DFT results

BaPbZr2O6 [Amm2], at 9 GPa by DFT-PBE → reciprocal of the direction-averaged inverse hole effective mass 1.599 m0
TlAlSb2 [P-4m2] by SevenNet-l3i5 (machine-learned potential) → compression modulus 37 GPa
Ge8S3Se4Te [Pm], +4.5% shear strain between [001] and [010] by rev-vdW-DF2 → reciprocal of the direction-averaged inverse hole effective mass 0.487 m0, E_strained − E_unstrained 1.839 meV atom⁻¹, shear stress τ 0.556 GPa
SnSiC2 [P-4m2], +3% biaxial strain in the (110) plane, other dimensions held by MACE-MPA-0 (machine-learned potential) → lowest zone-center optical phonon frequency (negative if imaginary) 199.1 1/cm